First-principles data

LaRh$_3$Sb$_2$ in Pnma, orthorhombic by r²SCAN -> average volume per atom 20 Å^3/atom